Computed values

Within r²SCAN+rVV10, the band of the antisymmetric N-H stretch of hydrogen-bonded NH2 bonded to Hf and Si (one mode per cell) at the reacting site before the step N-H* + N-HfCl3* → (N)2HfCl2* + HCl (earlier: HfCl4 binds at N-H and loses Cl as HCl) on β-Si3N4(0001) with 6.0 NH2 and 6.0 NH per nm² (1.5 nm² cell) (remark: not checked against measurements) is found to have an absolute IR intensity A per cell (E-field perpendicular to the surface) of 23 km/mol.

Within harmonic transition-state theory on r²SCAN+rVV10//rev-vdW-DF2, the reaction SiH3N(CH3)2* → SiH2N(CH3)2* + H* on Co/Si-terminated CoSi(100) precovered with 2.6 acac per nm² (1.56 nm² cell, acac: acetylacetonate) (remark: the same calculation in rev-vdW-DF2 missed its lab check on clean surfaces' barriers; it may split as it lands; the energy of spin polarization is rev-vdW-DF2's; the slab's lower magnetic state isn't used; may be too fast, as any rise to the separated fragments isn't counted) is found to have a log10(k1/s⁻¹), forward step, T = 200 °C of 10.9, a log10(k1/s⁻¹), forward step, T = 300 °C of 10.7 and a log10(k1/s⁻¹), forward step, T = 400 °C of 10.5.

Within DFT (r2SCAN), F diffusion along the Σ5 (001) twist grain boundary in bcc W (remark: this method missed its lab check) is found to have an energy of substitutional F relative to the lowest-energy F configuration there of 0.43 eV and a ΔE(F_i) relative to the most stable F state there of 0.00 eV.

Within hybrid DFT (HSE06), an O atom (bonded to 2 Si at 1.62 to 1.63 Å with an angle of 139°; 3.2 Å from the defect's centre; 3.5 Å into the amorphous SiO2 from the other interface) at interstitial C (charge -1; spin moment 1 μB; 4.5 Å into the amorphous SiO2 from the interface) in a stack of SiO2/4H-SiC(11-20) (remark: one small model of the interface) is found to have an oxygen partial atomic charge (IAO scheme, ground state) of -0.92 e.

A B atom (in BCl2; bonded to 2 Cl, and to 2 Al of the surface) of the adsorbed product of the step BCl3 → BCl2* + Cl* on bare Al(111) (coverage 0.91 per nm²) was studied in RPBE ΔSCF on r²SCAN+rVV10 geometries (remark: its lab check passed, but had no case like this; the product may have lower forms), where its EB(B 1s) (EF = 0, calibrated to one experimental line) equals 189.89 eV.

Within DFT (r2SCAN), Bi_{Ti} in anatase TiO2 in I4_1/amd (net spin 0 μB at charge +1 and 1 μB at charge 0) (remark: one charge is never the lowest (negative U)) is found to have a generalised configuration coordinate offset ΔQ between the +1 and 0 charge states of 1.37 amu^½ Å and a largest atomic displacement between the +1 and 0 charge states of 0.11 Å.

Within ωB97M-V//ωB97X-D3(BJ), the gas-phase adduct of SiHCl2OH with H2O preceding protonolysis to SiCl2(OH)2 and H2 (singlet) (remark: not checked against measurements) is found to have a relative enthalpy at 298 K (vs. separated reactants) of -28.8 kJ mol⁻¹.

Within optB88-vdW//rev-vdW-DF2, AlHCl2* → AlCl2* + H* on Al/Cu-terminated θ-CuAl2(101) (remark: this method puts whole depositions too far uphill) is found to have a reaction energy for separately adsorbed reactants and products of -0.11 eV.

Within DFT (r2SCAN), N migration by the interstitial mechanism in HfB2 in P6/mmm (at the highest saddle for diffusion within the (001) plane, N next to 1 B) is found to have a lower vibrational energy ħω of N perpendicular to the migration path (host atoms fixed) of 99 meV and a higher vibrational energy ħω of N perpendicular to the migration path (host atoms fixed) of 110 meV.

A Si atom (in SiH; bonded to H, and to 4 Ta of the surface) of reacted SiH2I2 (split into SiH (on Ta), H (on Ta) and 2 × I (on Ta)) on bare Ta(110) (coverage 0.81 per nm²) was studied in r²SCAN+rVV10 (remark: other products may be lower), where its interatomic distance between bonded Si and H atoms equals 1.50 Å, its shortest Si–Ta_surf bond distance equals 2.50 Å, its longest adsorbate–surface Si–Ta bond equals 2.90 Å and its z − z(top heavy atom of the adsorbate-free surface) equals 1.8 Å.

Within HSE06 on r²SCAN geometries, an In atom (bonded to 6 O; 2.17 Å from the defect) at an O vacancy (charge +2; the missing O was bonded to 2 In and 2 Ga; nearest metals In at 1.8 Å, Ga at 2.1 Å, In at 2.2 Å, Ga at 2.6 Å and Ga at 3.4 Å) in amorphous In-Ga oxide (In:Ga = 2:1) (remark: such values missed their lab check, which had only other elements; a learned potential made the glass; includes a lasting rearrangement of the glass) is found to have a ¹¹⁵In quadrupole coupling C_Q (eQV_zz/h) of 296 MHz.

Within LDA on PBEsol geometries, Mo randomly substituted for Zr in ZrN in Fm-3m (2.9 per 100 lattice sites, or 6% of the Zr sites) is found to have a N(EF) of 0.32 states/(eV atom).

Within DFT (r2SCAN), vacancy-compensated Y-doped Hf0.25Zr0.75O2 (monoclinic, P21/c) with 6.25% Y on cation sites and 1.56% vacancies on O sites (stress-free, one quasi-random Zr23Hf7Y2O63 cell) (remark: not checked against measurements) is found to have a computed bandgap energy (counting any defect levels) of 4.1 eV.

The band of the antisymmetric Hf-N stretch of N bonded to two C and Hf (mixed with the N-C stretch of CH2 bonded to C and N; one mode per cell) at the reacting site after the step Ge-H* + Hf(NEtMe)4 → Ge-Hf(NEtMe)3* + HNEtMe on dimerized Ge(100) slab (2×1 reconstruction, one terminal H per dimer atom) (1.3 nm² cell) was studied in DFT-PBEsol (remark: the product may have lower forms), where its avg. bond length (stretching bonds) equals 2.004 Å.

the aqueous reaction Si(NHSiH3)(NH2)2-NHSiH3 + H2F3⁻ (Si–N scission, SiN_x cluster model) (3 further explicit waters, etchant at 1 mol/L, associative path) was studied in PBE0-D3(BJ)/SMD//B3LYP-D4 (remark: this method missed its lab check; in ωB97M-V/SMD it lies below a neighboring minimum, so is no barrier from that side), where its relative Gibbs energy of TS4 (hydrogen transfer, 25 °C, separated reactants taken as zero) equals -33.2 kJ mol⁻¹.

An O atom (bonded to 2 In and 1 Ga; 3.99 Å from the defect) at interstitial H (charge -1; as H on metal; nearest metals In at 1.9 Å, Ga at 1.9 Å, Zn at 2.0 Å, Ga at 3.1 Å and Ga at 3.3 Å) in amorphous InGaZnO_x (In/Ga/Zn molar ratio 1/3/2) was studied in DFT (r2SCAN) (remark: not checked against measurements; a learned potential made the glass; usually not the lowest form at this charge; without the cell's charged background, about 0.2 eV higher per unit of positive charge; with the core hole its sign may differ), where its initial-state O 1s core-level shift (CLS) from the mean O binding energy in the defect-free film equals -0.09 eV and its initial-state ΔBE(O 1s) vs. the same atom without the defect equals -0.15 eV.

The nearest metal to an H on metal at an O vacancy holding two H (charge +2) in non-crystalline In-Ga oxide of metal composition In:Ga = 3:1 was studied in r²SCAN ΔSCF (remark: not checked against measurements; a learned potential made the glass; without the cell's charged background, about 0.2 eV higher per unit of positive charge; some sites include a lasting rearrangement of the glass), where its avg. ΔBE(Ga 2p) (5 Ga sites, vs. mean Ga BE of the defect-free film) equals 0.17 eV, its minimum Ga 2p core-level shift (CLS) across 5 Ga sites, referenced to the mean Ga binding energy in the defect-free film equals -0.18 eV and its highest Ga 2p core-level shift among 5 Ga sites, relative to the mean Ga 2p binding energy of the defect-free film equals 0.52 eV.

An ordered monolayer of the carboxylic acid C7H5F9O2 (R-COOH → RCOO* + ½ H2, R = 1H,1H,2H,2H-perfluorohexyl) on clean NiAl(110) surface (3.46 molecules per nm², 2 per cell) was studied in r²SCAN+rVV10 on rev-vdW-DF2 geometries (remark: not checked against measurements), where its reaction energy per molecule relative to the uncoated surface and gas-phase molecules (negative = favorable) equals -1.91 eV and its work function of the bare surface equals 4.88 eV.

Within optB88-vdW//rev-vdW-DF2, the reaction cyclo[C(CHCH)CHCHCHCH]* → CHCHCHCHCCHCH* on Ni/Si-terminated NiSi(010) (axes b < a < c) (remark: the same calculation in rev-vdW-DF2 missed its lab check) is found to have a barrier height from the adsorbed reactant to the transition state of 1.10 eV.

the polar Pca2₁ phase of ZrO2 doped with N on 3.12% of anion sites and compensated by vacancies on 1.56% of O sites ((001) film at -2% biaxial strain, Zr32O61N2 cell, uniform polarization reversal with the polar and spacer layers swapping roles) was studied in r²SCAN+rVV10, where its volume per cation site at the transition state equals 33.13 Å3 and its computed bandgap energy (at the transition state) equals 3.4 eV.

A freestanding nanowire (growth direction [2-1-10], diameter 0.95 nm) of IrAl3 in P6_3/mmc (20 atoms per repeat, as Al15Ir5, 300 K, current along the wire) was studied in PBEsol + non-self-consistent spin-orbit coupling on rescaled r²SCAN geometries (remark: not checked against measurements), where its ballistic Landauer conductance equals 4.03 G₀, its G_ballistic/A equals 0.437 ×10¹⁵ S/m², its area-normalized ballistic conductance relative to bulk equals 1.64 and its (σ/τ)/(σ/τ)_bulk at equal constant τ equals 1.08.

Ru on the Si site at the (101) twin boundary in C54 TiSi2 (one solute atom per 0.80 nm², with a the shortest axis and c the longest) was studied in RPBE (remark: not checked against measurements), where its Rice-Wang ΔW_sep per solute, no solute migration to a better surface site after cleavage (< 0 embrittling) equals -0.58 eV.

Within hybrid DFT (HSE06), Ce on Mo's site in 2H-MoS2 in P63/mmc (remark: not checked against measurements) is found to have a zero-phonon line for hole capture in charge state -2 of 0.71 eV, a relaxation energy for hole capture in charge state -2 of 0.02 eV, a PL band maximum ħω_max for radiative capture of a VBM hole in charge state -2 of 0.68 eV and a photoluminescence linewidth at 300 K for recombination of a valence-band hole with the defect in charge state -2 of 0.08 eV.

Al on Si's site next to Si on Hf's site in HfSiO4 in I41/amd (charge 0, spin 1/2, about C1 symmetry, nucleus: O with 1 Si at 1.78 Å and 1 Al at 1.87 Å, with the most spin) was studied in hybrid DFT (HSE06) (remark: a lower, rearranged state exists), where its isotropic hyperfine interaction with the oxygen-17 nucleus equals -85.9 MHz, its axial component of the ¹⁷O hyperfine tensor, (A∥ − A_iso)/2 equals -84.6 MHz, its oxygen-17 quadrupole coupling constant (QCC) equals 9.88 MHz, its asymmetry parameter of the electric-field-gradient (EFG) tensor equals 0.50, its ∫(ρ↑ − ρ↓) dV over the atom's Voronoi cell equals 0.524 electrons and its s contribution to the site's PAW-sphere spin magnetisation equals 0.014 electrons.